formula  symmetry  system  method  remark  result
Cl9 N1 W2  P2$_1$/c, No. 14  S interstitial (S$_{\mathrm{i}}$)  r2SCAN+rVV10, against HSE06's band edges  -  defect donor level below the conduction band edge 1.26 eV; ionisation energy of the defect's deepest level with respect to the closer band edge 1.22 eV
SrCa2O3  P-3m1  interstitial Mg  a hydrogen-like model (on r2SCAN's band mass)  a hydrogen-like estimate  defect donor level below the conduction band edge 0.03 eV; ionisation energy of the defect's deepest level with respect to the closer band edge 0.13 eV
zinc-blende ZnSe  F-43m  interstitial Li  a hydrogen-like model (on r2SCAN's band mass)  a hydrogen-like estimate  defect donor level below the conduction band edge 0.02 eV; ionisation energy of the defect's deepest level with respect to the closer band edge 0.02 eV
orthorhombic perovskite calcium zirconium trioxide  -  Cl interstitial (Cl$_{\mathrm{i}}$)  r2SCAN, against HSE06's band edges  -  defect donor level below the conduction band edge 3.45 eV; acceptor level position above E$_v$ 2.20 eV; ionisation energy of the defect's deepest level with respect to the closer band edge 2.20 eV
Cd1 Cu2 S2 Se2 Sn1  C2, No. 5  H interstitial (H$_{\mathrm{i}}$)  a hydrogen-like model (on r2SCAN's band mass)  a hydrogen-like estimate  defect donor level below the conduction band edge 0.01 eV; ionisation energy of the defect's deepest level with respect to the closer band edge 0.01 eV
Ag1 Al1 Mg2 Te4  I$\bar{4}$2m, No. 121  Mg antisite on the Al site (Mg$_{\mathrm{Al}}$)  r2SCAN+rVV10, against HSE06's band edges  -  defect donor level below the conduction band edge 2.50 eV; acceptor level position above E$_v$ 0.18 eV; ionisation energy of the defect's deepest level with respect to the closer band edge 0.18 eV
Ga1 In3 O6  R$\bar{3}$, No. 148  P interstitial (P$_{\mathrm{i}}$)  a hydrogen-like model (on r2SCAN's band mass)  a hydrogen-like estimate  defect donor level below the conduction band edge 0.02 eV
Ba3 Bi3 Sc1  Cmce, No. 64  Cr-for-Sc substitution (Cr$_{\mathrm{Sc}}$)  r2SCAN+rVV10, against HSE06's band edges  -  defect donor level below the conduction band edge 1.11 eV; acceptor level position above E$_v$ 0.39 eV; ionisation energy of the defect's deepest level with respect to the closer band edge 0.39 eV